[DFT (r2SCAN)] tetragonal NiPd3(1 0 2) slab in P4/mmm, terminated by Pd over NiPd: outward displacement of the outermost Pd atoms relative to the slab centre = -0.02 Å
[DFT (r2SCAN)] alpha-SrCN2 in Pnma, (100) surface, ending in N over C: γ_surf = 0.4 J m-2
[r²SCAN with HSE06 band edges] low quartz (silica), interstitial N, at the allowed chemical potentials that minimize its formation energy (remark: further charges may be stable): formation energy with the Fermi level at midgap = 5.54 eV
[DFT (r2SCAN)] 3C-silicon carbide in F-43m, defect pair of a substitutional N impurity at the C site and a vacancy on the Si sublattice: (+/0) thermodynamic transition level above the valence band edge = -0.09 eV, (0/-) thermodynamic transition level above the valence band edge = 1.17 eV